Simulation summary

We ran r²SCAN on a Zn atom (bonded to 3 O; to 4 O without the defect; 2.57 Å from the defect) at interstitial H (charge -1; as a hydroxyl; nearest metals Zn at 2.1 Å, Ga at 2.4 Å, In at 2.5 Å, Zn at 2.6 Å and Zn at 2.7 Å) in InGaZnO4 with an amorphous structure (remark: such values missed their lab check; a learned potential made the glass; metals trap two of the electrons, and in HSE06 such forms are almost never as stable as charge +1; includes a lasting rearrangement of the glass; the sign means little, as η is near 1) and found that its C_Q (e²qQ/h) of ⁶⁷Zn is -14.3 MHz and its electric field gradient asymmetry parameter is 0.98.